Relaxed structures from a DFT study of these cases:
- a Ga vacancy with added H near the interface of Al2O3 on As-terminated In0.5Ga0.5As(001)
- a Ga vacancy near the interface of Al2O3 on As-terminated In0.5Ga0.5As(001)

They can include metastable forms and reference structures, such as a clean host or a free molecule. Learned potentials proposed many of the starting structures, and made any amorphous part.

A periodic cell (Al58As56Ga23H5In24O81, charge +1, net moment 1 μB), relaxed in r2SCAN:
247
Lattice="11.849 0 0 0 11.7451 0 -0.5169 -0.4714 31.2563" pbc="T T T"
As 0.93 0.743 0.23
As 7.947 2.069 0.24
As 4.149 4.723 0.217
As 8.129 7.756 0.26
As 10.671 4.876 0.412
H 5.258 5.748 0.396
As 0.697 6.537 0.498
As 3.481 9.369 0.641
As 9.613 9.718 0.634
In 5.816 8.745 1.539
In 11.821 2.783 1.55
Ga 2.664 11.489 1.598
Ga 8.534 0.021 1.742
In 5.742 2.967 1.682
Ga 2.645 5.743 1.904
Ga 9.028 5.972 1.869
In 11.712 8.644 1.877
As 4.127 1.329 3.005
As 10.101 1.414 3.098
As 7.415 4.443 3.109
As 4.22 7.217 3.174
As 7.271 10.193 3.21
As 1.433 4.143 3.292
As 1.418 10.159 3.305
As 10.162 7.323 3.518
In 5.686 -0.043 4.628
Ga 8.714 2.859 4.565
Ga 2.869 2.75 4.652
In 5.765 5.765 4.687
Ga 2.84 8.658 4.652
In 11.604 11.652 4.652
In 11.75 5.681 4.77
Ga 8.678 8.788 4.768
As 1.435 1.335 6.112
As 7.354 1.394 6.077
As 4.205 4.235 6.131
As 10.039 4.273 6.149
As 4.166 10.165 6.116
As 1.497 7.215 6.16
As 7.332 7.263 6.184
As 10.063 10.22 6.202
Ga 8.698 -0.047 7.601
In 5.805 2.836 7.614
In 11.67 2.809 7.574
Ga 2.868 5.736 7.565
Ga 8.725 5.792 7.627
In 5.756 8.744 7.649
In 11.705 8.695 7.59
Ga 2.768 11.582 7.551
As 4.203 1.279 9.018
As 1.419 4.345 9.04
As 10.08 1.372 9.082
As 7.358 4.322 9.108
As 4.143 7.231 9.065
As 10.136 7.239 9.096
As 1.411 10.195 9.076
As 7.371 10.233 9.092
Ga 2.489 2.514 10.18
Ga 8.757 2.863 10.541
In 5.838 5.909 10.529
Ga 2.755 8.692 10.519
Ga 8.803 8.791 10.524
In -0.174 -0.084 10.572
In 5.773 -0.113 10.629
In -0.127 5.782 10.647
As 1.409 1.448 12.049
As 7.341 1.475 12.018
As 7.462 7.327 11.971
As 4.192 10.071 11.969
As 10.131 4.24 12.05
As 1.51 7.249 12.066
As 10.124 10.216 12.075
H 3.168 4.402 12.18
As 4.546 4.866 12.613
Ga 2.825 -0.157 13.298
Ga 8.72 5.746 13.389
Ga 8.704 -0.001 13.466
In 5.705 8.526 13.526
In -0.157 8.632 13.524
In 5.892 2.848 13.738
In -0.11 2.941 13.707
As 3.896 6.624 14.215
As 4.131 1.239 14.807
As 7.343 10.221 14.818
As 1.381 10.31 14.808
As 10.018 7.127 14.906
As 10.035 1.449 15.061
As 7.39 4.516 15.115
As 1.516 4.29 15.22
Ga 8.682 8.731 16.254
In 5.706 -0.165 16.357
Ga 2.691 2.456 16.397
In 5.295 5.718 16.373
In 11.47 -0.231 16.471
Ga 8.738 3.033 16.534
In -0.216 5.789 16.523
Ga 2.475 9.873 16.986
As 6.419 7.918 17.452
As 0.626 8.158 17.635
H 8.458 0.402 17.73
As 4.504 3.512 17.673
As 1.855 0.458 17.758
As 7.343 1.432 17.76
As 10.408 9.52 17.898
As 4.747 9.716 17.977
As 10.025 4.556 18.273
H 0.783 7.875 19.119
Al 3.011 3.951 19.409
O 1.409 4.663 19.749
O 9.58 -0.208 19.757
O 6.877 5.874 19.795
O 0.012 1.951 19.942
Al -0.154 3.741 19.879
Al 6.905 7.809 19.871
Al 8.632 5.691 19.979
Al 1.579 1.015 20.092
O 6.958 9.572 20.144
Al 7.446 1.734 20.206
O 4.452 0.317 20.326
O 8.765 7.467 20.379
Al 10.398 1.071 20.503
O 9.119 2.346 20.521
O 2.751 2.441 20.463
O 3.817 5.144 20.543
Al 8.317 10.655 20.495
Al 5.581 10.767 20.53
O 6.047 2.759 20.71
Al 4.451 1.923 20.789
O 7.078 0.135 20.892
Al 5.471 5.726 20.851
Al 2.129 5.83 21.031
O 5.447 7.492 21.058
O 1.145 -0.127 21.309
O 2.629 7.508 21.396
O 11.155 3.836 21.609
O 8.737 4.954 21.611
O 0.376 6.379 21.587
Al 9.831 8.236 21.645
O -0.314 8.882 21.83
O 9.122 9.867 21.863
Al 9.32 3.317 22.025
Al 4.146 8.295 21.998
O 4.737 10.006 21.989
O 10.505 0.758 22.279
O 6.225 5.116 22.386
Al 1.074 7.841 22.38
Al 0.643 10.386 22.377
O 4.343 2.667 22.49
Al 6.143 3.317 22.454
O 1.984 4.78 22.513
O 7.769 2.543 22.629
Al 0.174 4.993 22.634
Al 2.717 3.268 22.906
Al 7.907 5.896 22.918
O 9.281 7.155 22.976
O 1.923 9.381 23.032
Al 9.726 10.842 23.205
Al 11.404 1.863 23.345
O 1.24 2.442 23.356
Al 4.789 10.962 23.548
O 5.879 0.747 23.717
O 10.075 3 23.688
O 4.1 7.699 23.707
O 11.396 10.715 23.811
O 8.463 0.015 23.995
Al 7.465 1.47 24.002
O 3.53 0.503 24.12
O 1.229 7.279 24.081
O 7.085 7.067 24.206
O 6.085 3.145 24.302
O 11.437 5.161 24.323
O 8.29 4.85 24.385
O 6.13 10.01 24.359
Al 4.636 1.914 24.457
O 9.054 9.432 24.518
Al 8.808 7.71 24.612
Al 2.579 8.551 24.554
O 3.236 3.302 24.673
Al 5.396 7.18 24.776
O 3.763 9.952 24.836
Al 9.939 4.303 24.908
O -0.063 1.382 25.023
Al 7.713 10.439 24.951
Al 6.667 4.604 25.113
Al 1.487 2.359 25.259
O 5.119 5.479 25.278
Al 0.809 6.078 25.323
Al -0.152 -0.315 25.394
Al 3.014 -0.32 25.667
O 7.892 1.654 25.796
Al 3.617 4.621 25.849
O 2.465 5.881 25.947
O 9.572 6.946 25.944
O 1.344 10.724 25.929
Al 5.316 9.84 25.977
O 2.454 1.279 26.295
O 4.944 1.941 26.272
O 0.959 3.663 26.27
O 5.33 8.082 26.31
O 2.232 8.418 26.315
O 9.848 3.449 26.449
O 10.299 0.008 26.478
Al 9.528 1.65 26.588
O 7.108 10.247 26.587
Al 6.558 2.302 26.773
O 6.809 4.067 26.759
O 0.291 6.692 26.91
O 4.407 11.089 26.876
Al 10.578 7.531 27.239
O 11.142 9.228 27.258
Al 1.135 9.535 27.336
Al 3.498 2.015 27.549
O 3.519 3.836 27.47
Al 2.14 6.964 27.479
Al 1.094 3.639 28.005
Al 5.208 7.602 28.042
Al 10.62 10.799 27.988
O 3.836 6.506 28.242
Al 9.688 3.688 28.297
Al 7.689 9.998 28.25
O 9.381 1.909 28.363
O 6.903 2 28.436
Al 6.755 4.825 28.354
O 6.589 6.562 28.427
O 8.407 8.443 28.353
O 0.459 11.108 28.376
O 1.852 2.113 28.628
Al 4.749 11.194 28.643
O 11.343 4.086 28.703
O 1.68 5.275 28.713
O 1.771 8.426 28.66
O 9.048 11.09 28.727
O 8.462 4.89 28.767
O 10.335 6.741 28.834
O 4.701 9.138 28.783
O 4.455 1.315 28.908
Al 3.619 4.878 28.988
O 6.546 11.15 29.01
Al 8.438 6.843 29.091
Al 8.004 0.783 29.206
O 5.427 4.077 29.228
O 2.97 11.019 29.179
Al 1.547 0.438 29.347
Al -0.095 5.72 29.356
Al 3.056 9.258 29.581
Al 5.672 2.333 29.704
H 9.52 9.446 30.461

A periodic cell (Al58As56Ga23H5In24O81), relaxed in r2SCAN:
247
Lattice="11.849 0 0 0 11.7451 0 -0.5169 -0.4714 31.2563" pbc="T T T"
As 0.939 0.773 0.231
As 7.943 2.087 0.224
As 4.16 4.761 0.219
As 8.136 7.782 0.259
As 10.706 4.924 0.412
H 5.277 5.784 0.363
As 0.727 6.592 0.502
As 3.487 9.404 0.643
As 9.624 9.745 0.634
In -0.005 2.822 1.558
In 5.818 8.776 1.556
Ga 2.678 11.528 1.606
Ga 8.549 0.056 1.748
In 5.753 3.001 1.696
Ga 2.667 5.795 1.917
Ga 9.043 6.007 1.869
In 11.722 8.689 1.901
As 4.138 1.365 3.017
As 10.117 1.454 3.1
As 7.431 4.479 3.113
As 4.226 7.269 3.202
As 7.279 10.233 3.208
As 1.459 4.187 3.294
As 1.432 10.208 3.321
As 10.174 7.352 3.525
In 5.696 -0.012 4.648
Ga 8.737 2.9 4.584
In 11.625 -0.037 4.678
Ga 2.89 2.803 4.675
In 5.763 5.788 4.697
Ga 2.854 8.729 4.702
In -0.072 5.721 4.787
Ga 8.686 8.825 4.77
As 1.458 1.398 6.132
As 7.361 1.435 6.083
As 4.218 4.27 6.167
As 10.079 4.301 6.162
As 1.519 7.257 6.181
As 7.319 7.306 6.165
As 4.165 10.257 6.181
As 10.07 10.263 6.196
Ga 8.704 -0.01 7.608
In -0.125 2.864 7.634
Ga 2.873 5.777 7.622
Ga 8.727 5.835 7.585
In -0.124 8.756 7.593
Ga 2.794 -0.019 7.653
In 5.81 2.844 7.66
In 5.746 8.768 7.664
As 10.102 7.294 9.034
As 10.103 1.399 9.08
As 7.409 4.346 9.079
As 1.436 4.398 9.099
As 4.173 7.252 9.105
As 1.437 10.253 9.078
As 7.356 10.274 9.09
As 4.17 1.464 9.186
Ga 8.779 2.879 10.54
Ga 2.668 8.659 10.525
Ga 8.8 8.821 10.494
In 5.742 -0.083 10.625
In -0.141 -0.033 10.577
Ga 2.73 2.96 10.622
In 5.84 5.827 10.55
In 11.672 5.881 10.584
As 7.494 7.293 11.923
As 7.383 1.44 12.007
As 10.163 4.257 12.038
As 1.523 7.145 12.035
As 4.133 10.076 11.96
As 1.427 1.472 12.072
As 10.145 10.226 12.053
As 4.353 4.518 12.285
Ga 2.808 -0.136 13.346
Ga 8.743 5.733 13.386
In -0.118 8.586 13.402
In 5.75 8.563 13.389
Ga 8.732 -0.029 13.45
In 5.9 2.86 13.627
In -0.085 2.929 13.699
As 4.347 6.287 14.119
H 2.89 6.681 14.112
As 4.169 1.246 14.815
As 7.354 10.188 14.808
As 1.38 10.25 14.808
As 10.059 7.121 14.872
As 10.065 1.416 15.053
As 7.423 4.447 15.101
As 1.518 4.238 15.284
Ga 8.71 8.691 16.216
In 5.698 -0.213 16.342
Ga 2.683 2.384 16.418
In 11.476 11.463 16.45
Ga 8.755 2.962 16.503
In 5.398 5.528 16.502
In -0.232 5.761 16.522
Ga 2.454 9.832 16.989
As 6.401 7.869 17.427
H 8.478 0.332 17.716
As 7.365 1.362 17.742
As 0.607 8.123 17.659
As 1.844 0.412 17.787
As 4.5 3.345 17.779
As 10.392 9.489 17.898
As 4.728 9.67 17.972
As 10.002 4.527 18.268
H 0.756 7.845 19.145
Al 2.983 3.923 19.439
O 1.389 4.646 19.748
O 9.572 -0.234 19.765
O 6.862 5.847 19.793
Al -0.178 3.722 19.869
Al 6.89 7.784 19.852
O 0.005 1.93 19.951
Al 8.619 5.662 19.973
Al 1.569 0.995 20.119
O 6.945 9.547 20.13
Al 7.457 1.697 20.178
O 4.445 0.317 20.306
O 8.748 7.44 20.378
Al 10.394 1.043 20.505
O 9.118 2.318 20.522
O 3.803 5.133 20.541
Al 8.303 10.627 20.49
Al 5.562 10.752 20.505
O 2.714 2.441 20.574
Al 4.473 1.937 20.729
O 6.086 2.746 20.698
O 7.066 0.109 20.883
Al 5.461 5.705 20.854
Al 2.113 5.818 21.031
O 5.436 7.471 21.054
O 1.124 -0.15 21.325
O 2.616 7.494 21.395
O 11.139 3.821 21.601
O 8.725 4.929 21.607
O 0.367 6.36 21.59
Al 9.813 8.214 21.642
O -0.332 8.86 21.838
O 9.104 9.842 21.865
Al 9.315 3.295 22.022
Al 4.137 8.28 21.989
O 4.721 9.995 21.973
O 10.49 0.727 22.282
Al 6.156 3.292 22.446
O 6.221 5.096 22.386
Al 1.061 7.821 22.383
Al 0.622 10.362 22.388
O 4.376 2.643 22.467
O 1.976 4.745 22.495
O 7.776 2.519 22.641
Al 0.171 4.964 22.627
Al 2.706 3.2 22.8
Al 7.9 5.874 22.912
O 9.268 7.134 22.974
O 1.906 9.361 23.036
Al 9.713 10.823 23.204
Al 11.396 1.833 23.34
O 1.227 2.41 23.321
Al 4.781 10.946 23.537
O 5.874 0.722 23.728
O 10.076 2.978 23.683
O 4.092 7.686 23.699
O 11.38 10.694 23.822
O 8.452 -0.007 23.999
Al 7.457 1.451 24.009
O 3.52 0.488 24.1
O 1.226 7.254 24.078
O 7.075 7.039 24.21
O 6.088 3.125 24.298
O 11.428 5.142 24.312
O 6.117 9.979 24.346
Al 4.625 1.905 24.435
O 8.288 4.83 24.378
O 9.039 9.407 24.517
O 3.219 3.277 24.623
Al 8.797 7.685 24.612
Al 2.571 8.531 24.553
Al 5.383 7.159 24.771
O 3.751 9.939 24.827
Al 9.935 4.281 24.9
Al 7.696 10.414 24.944
O -0.055 1.371 25.016
Al 6.66 4.592 25.101
Al 1.499 2.358 25.222
O 5.105 5.455 25.261
Al 0.808 6.044 25.317
Al -0.155 -0.321 25.397
Al 3.006 -0.328 25.654
O 7.884 1.64 25.798
Al 3.599 4.593 25.815
O 2.468 5.872 25.937
O 9.564 6.926 25.944
O 1.339 10.715 25.93
Al 5.301 9.822 25.968
O 0.962 3.665 26.238
O 2.448 1.273 26.274
O 4.929 1.939 26.256
O 5.315 8.064 26.303
O 2.224 8.408 26.313
O 9.843 3.433 26.443
O 10.294 0.002 26.476
Al 9.515 1.638 26.592
O 7.09 10.229 26.579
O 6.805 4.062 26.75
Al 6.543 2.297 26.761
O 0.289 6.678 26.893
O 4.401 11.082 26.86
Al 10.579 7.511 27.233
O 11.135 9.214 27.252
Al 1.129 9.526 27.336
Al 3.486 2.007 27.534
O 3.502 3.827 27.45
Al 2.13 6.952 27.473
Al 1.086 3.636 27.979
Al 5.195 7.591 28.039
Al 10.607 10.784 27.983
O 3.824 6.497 28.239
Al 7.674 9.989 28.245
Al 9.678 3.68 28.292
Al 6.745 4.819 28.346
O 8.397 8.436 28.348
O 9.369 1.903 28.362
O 6.888 1.986 28.421
O 6.578 6.556 28.427
O 0.443 11.098 28.374
O 1.838 2.106 28.604
Al 4.736 11.187 28.629
O 11.336 4.073 28.686
O 1.668 5.262 28.705
O 1.763 8.416 28.657
O 9.032 11.084 28.712
O 8.452 4.881 28.764
O 10.331 6.728 28.829
O 4.688 9.131 28.769
O 4.442 1.308 28.895
Al 3.605 4.867 28.978
O 6.531 11.141 29.002
Al 8.433 6.84 29.096
Al 7.99 0.776 29.203
O 5.413 4.064 29.208
O 2.954 11.012 29.154
Al 1.535 0.435 29.338
Al -0.114 5.695 29.382
Al 3.046 9.255 29.577
Al 5.662 2.323 29.696
H 9.544 9.463 30.463

A periodic cell (Al58As56Ga23H5In24O81, charge +2), relaxed in HSE06:
247
Lattice="11.849 0 0 0 11.7451 0 -0.5169 -0.4714 31.2563" pbc="T T T"
As 0.924 0.742 0.237
As 7.967 2.085 0.245
As 4.181 4.76 0.222
As 8.141 7.775 0.274
As 10.701 4.899 0.411
H 5.29 5.79 0.376
As 0.712 6.559 0.496
As 9.625 9.724 0.635
As 3.481 9.366 0.652
In -0.004 2.801 1.539
In 5.83 8.77 1.524
Ga 2.687 11.51 1.586
Ga 8.553 0.038 1.731
In 5.753 2.987 1.668
Ga 2.67 5.785 1.894
Ga 9.044 5.984 1.863
In 11.733 8.668 1.86
As 4.15 1.352 2.993
As 10.126 1.432 3.084
As 7.425 4.453 3.095
As 4.245 7.253 3.172
As 7.285 10.212 3.189
As 1.462 4.169 3.264
As 1.434 10.18 3.29
As 10.193 7.341 3.498
Ga 8.737 2.877 4.544
In 11.631 -0.07 4.632
In 5.707 -0.025 4.602
Ga 2.896 2.783 4.635
Ga 2.863 8.701 4.648
In -0.068 5.699 4.732
In 5.778 5.778 4.666
Ga 8.703 8.811 4.732
As 1.459 1.364 6.085
As 7.37 1.405 6.055
As 4.227 4.262 6.13
As 10.094 4.281 6.113
As 1.505 7.243 6.135
As 7.36 7.279 6.14
As 4.183 10.225 6.12
As 10.084 10.243 6.178
Ga 2.856 5.764 7.547
Ga 8.781 5.816 7.548
Ga 2.813 -0.06 7.564
Ga 8.719 -0.028 7.578
In 5.823 2.832 7.593
In 11.707 2.818 7.554
In -0.122 8.728 7.551
In 5.794 8.776 7.579
As 1.445 4.323 9.007
As 7.453 4.316 9.013
As 4.212 7.247 8.998
As 1.428 10.253 9.025
As 4.183 1.403 9.074
As 10.113 1.38 9.065
As 10.157 7.262 9.067
As 7.382 10.24 9.075
In 5.84 5.778 10.4
Ga 2.814 8.745 10.356
In 5.793 -0.037 10.537
Ga 2.757 2.871 10.486
Ga 8.783 2.865 10.509
In -0.159 5.701 10.522
Ga 8.804 8.781 10.49
In -0.148 -0.059 10.554
As 4.241 4.356 11.91
As 7.424 7.222 11.901
As 1.506 7.284 11.855
As 4.133 10.167 11.902
As 1.394 1.488 12.017
As 7.356 1.487 12.009
As 10.141 4.243 12.065
As 10.153 10.192 12.051
As 3.431 6.371 13.069
In 5.957 8.891 13.197
Ga 2.771 -0.081 13.304
Ga 8.767 0.034 13.431
Ga 8.719 5.742 13.394
In -0.117 8.619 13.496
In 5.763 2.908 13.571
In -0.083 2.925 13.696
H 2.621 5.616 14.156
As 4.146 1.252 14.806
As 1.38 10.297 14.794
As 10.062 7.101 14.877
As 7.404 10.302 14.859
As 10.053 1.46 15.063
As 7.316 4.468 15.053
As 1.425 4.208 15.392
Ga 8.766 8.74 16.189
In 5.677 -0.158 16.389
In 11.48 -0.235 16.449
Ga 2.665 2.365 16.422
Ga 8.684 2.977 16.512
In 11.561 5.773 16.607
In 5.66 5.513 16.861
Ga 2.457 9.812 16.951
As 6.447 7.965 17.425
As 0.589 8.15 17.637
H 8.469 0.369 17.741
As 1.856 0.389 17.778
As 7.339 1.382 17.805
As 4.499 3.357 17.758
As 10.405 9.537 17.885
As 4.707 9.681 17.955
As 9.957 4.521 18.293
H 0.761 7.899 19.122
Al 2.985 3.918 19.457
O 9.573 -0.214 19.774
O 1.389 4.643 19.754
O 6.829 5.87 19.766
O -0.006 1.938 19.94
Al -0.179 3.727 19.895
Al 6.882 7.825 19.881
Al 8.587 5.685 20.002
Al 1.544 0.99 20.107
O 6.939 9.59 20.141
O 4.48 0.301 20.311
Al 7.446 1.722 20.273
O 8.72 7.46 20.397
Al 10.39 1.059 20.533
O 9.117 2.341 20.538
O 2.73 2.395 20.465
O 3.8 5.144 20.531
Al 8.317 10.652 20.516
Al 5.602 10.78 20.611
O 6.035 2.741 20.725
Al 4.44 1.903 20.794
Al 5.446 5.731 20.87
O 7.09 0.124 20.956
Al 2.113 5.821 21.045
O 5.43 7.497 21.06
O 1.098 -0.163 21.3
O 2.62 7.497 21.404
O 11.135 3.84 21.615
O 8.702 4.944 21.62
O 0.377 6.358 21.599
Al 9.801 8.22 21.672
O -0.341 8.851 21.848
O 9.11 9.853 21.876
Al 9.308 3.313 22.043
Al 4.125 8.295 22.019
O 4.727 10.006 22.02
O 10.495 0.759 22.3
O 6.205 5.108 22.383
Al 1.063 7.824 22.393
Al 0.607 10.364 22.39
O 4.321 2.66 22.484
Al 6.12 3.305 22.468
O 1.982 4.758 22.51
O 7.75 2.526 22.628
Al 0.175 4.973 22.653
Al 2.707 3.255 22.94
Al 7.883 5.879 22.942
O 9.244 7.142 22.989
O 1.901 9.367 23.033
Al 9.694 10.805 23.247
Al 11.389 1.855 23.368
O 1.22 2.446 23.373
Al 4.769 10.955 23.589
O 5.861 0.743 23.732
O 10.064 3.001 23.696
O 4.087 7.695 23.718
O 11.371 10.699 23.828
O 8.438 0.002 24.013
Al 7.447 1.462 24.015
O 3.521 0.495 24.142
O 1.22 7.265 24.087
O 7.06 7.042 24.226
O 6.07 3.138 24.306
O 11.43 5.152 24.335
O 8.274 4.835 24.396
O 6.105 10.005 24.387
Al 4.625 1.901 24.489
O 9.015 9.42 24.518
Al 8.78 7.696 24.628
Al 2.557 8.543 24.567
O 3.231 3.289 24.687
Al 5.37 7.165 24.796
Al 9.929 4.296 24.924
O 3.74 9.942 24.852
O -0.063 1.365 25.03
Al 7.684 10.435 24.976
Al 6.647 4.596 25.127
Al 1.476 2.345 25.279
O 5.096 5.463 25.285
Al 0.794 6.08 25.341
Al -0.164 -0.325 25.412
Al 3 -0.329 25.69
O 7.876 1.652 25.803
Al 3.593 4.611 25.87
O 9.565 6.949 25.948
O 1.331 10.716 25.94
O 2.447 5.875 25.959
Al 5.297 9.823 26.005
O 2.449 1.27 26.309
O 4.934 1.94 26.289
O 0.957 3.65 26.282
O 5.31 8.066 26.324
O 2.202 8.408 26.319
O 10.289 0.013 26.49
O 9.835 3.438 26.458
Al 9.506 1.647 26.609
O 7.089 10.227 26.606
Al 6.547 2.302 26.786
O 6.796 4.066 26.769
O 0.275 6.69 26.924
O 4.396 11.082 26.886
Al 10.56 7.53 27.254
O 11.126 9.228 27.265
Al 1.116 9.527 27.349
O 3.502 3.828 27.485
Al 2.124 6.961 27.491
Al 3.483 2.009 27.569
Al 1.09 3.633 28.016
Al 10.609 10.798 27.998
Al 5.192 7.591 28.06
Al 9.677 3.684 28.312
O 3.819 6.498 28.25
Al 7.678 9.988 28.267
O 9.366 1.908 28.375
O 6.894 1.986 28.44
Al 6.744 4.823 28.367
O 6.574 6.558 28.448
O 8.401 8.436 28.362
O 0.448 11.098 28.383
O 1.846 2.104 28.638
O 11.335 4.078 28.702
O 1.668 5.264 28.725
O 1.766 8.425 28.664
O 9.036 11.086 28.729
Al 4.742 11.19 28.653
O 8.45 4.887 28.775
O 10.321 6.733 28.841
O 4.692 9.132 28.787
O 4.448 1.307 28.92
Al 3.602 4.873 28.999
O 6.537 11.141 29.025
Al 8.429 6.84 29.107
Al 7.992 0.774 29.217
O 5.42 4.063 29.23
O 2.964 11.014 29.185
Al 1.539 0.428 29.355
Al -0.111 5.709 29.363
Al 3.049 9.255 29.587
Al 5.668 2.325 29.707
H 9.516 9.451 30.459

A periodic cell (Al58As56Ga23H5In24O81, charge +1, net moment 1 μB), relaxed in HSE06:
247
Lattice="11.849 0 0 0 11.7451 0 -0.5169 -0.4714 31.2563" pbc="T T T"
As 0.942 0.749 0.247
As 7.966 2.082 0.235
As 4.196 4.771 0.232
As 8.156 7.782 0.281
As 10.738 4.923 0.422
H 5.309 5.798 0.369
As 0.745 6.589 0.511
As 9.641 9.731 0.646
As 3.495 9.371 0.654
In 5.841 8.775 1.544
In 0.02 2.813 1.553
Ga 2.704 11.515 1.601
Ga 8.571 0.047 1.75
In 5.772 2.995 1.691
Ga 2.696 5.8 1.919
Ga 9.067 5.995 1.874
In 11.747 8.684 1.893
As 4.168 1.356 3.011
As 10.148 1.444 3.099
As 7.453 4.463 3.11
As 4.269 7.269 3.201
As 7.302 10.218 3.204
As 1.485 4.177 3.282
As 1.457 10.197 3.316
As 10.21 7.344 3.519
In 5.724 -0.022 4.631
Ga 8.766 2.889 4.576
In 11.658 -0.047 4.666
Ga 2.918 2.792 4.665
In 5.807 5.786 4.693
Ga 2.886 8.723 4.689
In -0.039 5.711 4.762
Ga 8.718 8.814 4.759
As 1.489 1.377 6.13
As 7.389 1.417 6.071
As 10.13 4.289 6.147
As 4.251 4.271 6.15
As 1.539 7.25 6.162
As 7.379 7.287 6.173
As 4.202 10.249 6.17
As 10.11 10.248 6.189
Ga 2.834 -0.036 7.649
Ga 8.739 -0.025 7.589
In 5.831 2.828 7.624
In -0.088 2.85 7.614
Ga 2.899 5.781 7.594
Ga 8.809 5.819 7.588
In -0.096 8.736 7.578
In 5.797 8.768 7.629
As 7.457 4.315 9.027
As 10.146 1.381 9.062
As 1.493 4.368 9.074
As 4.225 7.252 9.069
As 10.192 7.271 9.088
As 1.461 10.22 9.075
As 7.402 10.251 9.077
As 4.202 1.457 9.165
Ga 8.806 2.859 10.5
In 5.9 5.807 10.46
Ga 2.807 8.709 10.496
Ga 8.83 8.799 10.497
In -0.115 -0.055 10.557
In 5.799 -0.068 10.572
Ga 2.831 2.997 10.623
In -0.061 5.808 10.602
As 7.482 7.274 11.903
As 4.193 10.133 11.942
As 7.409 1.439 11.986
As 1.451 1.48 12.02
As 10.167 4.269 12.005
As 10.182 10.202 12.05
As 4.387 4.482 12.139
As 1.606 7.226 12.079
Ga 2.804 -0.125 13.309
In 5.637 8.434 13.334
Ga 8.694 -0.086 13.43
Ga 8.718 5.717 13.356
In -0.114 8.606 13.481
In -0.212 2.785 13.582
In 5.894 2.866 13.569
As 3.783 6.357 13.727
As 7.271 10.128 14.74
As 4.184 1.25 14.769
H 2.116 4.823 14.784
As 1.379 10.291 14.805
As 10.01 7.133 14.853
As 7.332 4.509 15.04
As 9.964 1.399 15.056
As 1.117 3.953 15.536
In 5.185 5.737 16.165
Ga 8.636 8.707 16.202
In 5.714 -0.206 16.301
In 11.45 11.488 16.425
Ga 2.802 2.31 16.475
Ga 8.645 3.008 16.488
In 11.469 5.889 16.629
Ga 2.49 9.856 16.96
As 6.356 7.88 17.407
As 4.499 3.589 17.646
As 0.584 8.189 17.648
H 8.441 0.395 17.726
As 1.813 0.404 17.764
As 7.303 1.401 17.755
As 10.358 9.527 17.857
As 4.748 9.705 17.951
As 9.965 4.51 18.294
H 0.719 7.895 19.13
Al 2.996 3.943 19.406
O 9.556 -0.211 19.76
O 1.39 4.644 19.756
O 6.85 5.867 19.798
O -0.01 1.937 19.941
Al -0.173 3.727 19.892
Al 6.867 7.789 19.851
Al 8.6 5.681 19.994
Al 1.552 0.995 20.091
O 6.937 9.553 20.125
Al 7.423 1.707 20.21
O 4.436 0.286 20.334
O 2.747 2.408 20.409
O 8.741 7.455 20.375
Al 10.374 1.062 20.512
O 9.09 2.334 20.525
O 3.796 5.129 20.546
Al 8.299 10.636 20.483
Al 5.567 10.745 20.541
O 6.017 2.722 20.716
Al 4.424 1.889 20.802
O 7.059 0.107 20.888
Al 5.446 5.715 20.855
Al 2.112 5.809 21.043
O 5.417 7.479 21.053
O 1.107 -0.151 21.299
O 2.608 7.49 21.4
O 11.136 3.821 21.618
O 8.713 4.937 21.619
O 0.365 6.354 21.595
Al 9.795 8.221 21.651
O -0.345 8.854 21.834
O 9.102 9.856 21.856
Al 9.296 3.3 22.032
Al 4.123 8.28 22.005
O 4.721 9.988 21.999
O 10.486 0.758 22.284
O 6.202 5.094 22.382
Al 1.053 7.822 22.381
Al 0.607 10.365 22.373
O 4.308 2.653 22.487
Al 6.116 3.294 22.457
O 1.971 4.764 22.521
O 7.744 2.526 22.634
Al 0.162 4.972 22.646
Al 2.705 3.268 22.947
Al 7.879 5.872 22.927
O 9.237 7.142 22.975
O 1.892 9.365 23.027
Al 9.691 10.817 23.216
Al 11.389 1.857 23.346
O 1.224 2.442 23.367
Al 4.766 10.947 23.561
O 5.856 0.737 23.722
O 10.058 2.991 23.69
O 4.078 7.688 23.711
O 11.364 10.699 23.81
O 8.435 -0.001 24.002
Al 7.441 1.457 24.009
O 3.517 0.487 24.133
O 1.211 7.265 24.079
O 7.055 7.036 24.219
O 6.06 3.132 24.302
O 11.421 5.147 24.332
O 8.269 4.833 24.391
O 6.1 9.999 24.371
Al 4.619 1.894 24.479
O 9.013 9.415 24.503
Al 8.777 7.692 24.615
Al 2.551 8.54 24.555
O 3.226 3.288 24.691
Al 5.365 7.161 24.786
O 3.736 9.937 24.84
Al 9.921 4.287 24.912
O -0.067 1.36 25.012
Al 7.682 10.426 24.957
Al 6.641 4.593 25.115
Al 1.469 2.337 25.273
O 5.089 5.461 25.283
Al 0.785 6.081 25.33
Al -0.17 -0.329 25.393
Al 2.997 -0.336 25.678
O 7.87 1.645 25.797
Al 3.588 4.609 25.87
O 9.56 6.953 25.943
O 1.323 10.713 25.932
O 2.436 5.867 25.954
Al 5.293 9.818 25.988
O 2.445 1.262 26.302
O 4.928 1.933 26.283
O 0.947 3.636 26.282
O 5.306 8.062 26.315
O 2.199 8.406 26.311
O 9.828 3.433 26.449
O 10.29 0.01 26.481
Al 9.501 1.641 26.598
O 7.088 10.22 26.591
Al 6.541 2.299 26.778
O 6.791 4.063 26.761
O 0.271 6.69 26.913
O 4.393 11.074 26.876
Al 10.556 7.523 27.252
O 11.123 9.223 27.265
Al 1.113 9.524 27.343
O 3.497 3.824 27.483
Al 2.114 6.958 27.484
Al 3.478 2.003 27.563
Al 1.082 3.626 28.014
Al 10.608 10.795 27.989
Al 5.185 7.585 28.051
O 3.81 6.492 28.242
Al 9.67 3.678 28.3
Al 7.676 9.982 28.252
O 9.361 1.902 28.364
O 6.89 1.98 28.432
Al 6.739 4.818 28.361
O 6.566 6.552 28.448
O 8.396 8.429 28.359
O 0.445 11.095 28.382
O 1.843 2.098 28.633
Al 4.738 11.182 28.643
O 11.326 4.067 28.702
O 1.658 5.253 28.73
O 1.765 8.422 28.658
O 9.032 11.081 28.716
O 8.444 4.879 28.772
O 10.32 6.724 28.84
O 4.688 9.125 28.781
O 4.445 1.301 28.913
Al 3.592 4.869 28.999
O 6.533 11.133 29.011
Al 8.426 6.837 29.111
Al 7.986 0.767 29.208
O 5.415 4.055 29.223
O 2.961 11.008 29.176
Al 1.538 0.423 29.355
Al -0.126 5.691 29.391
Al 3.047 9.25 29.585
Al 5.666 2.318 29.704
H 9.537 9.456 30.471
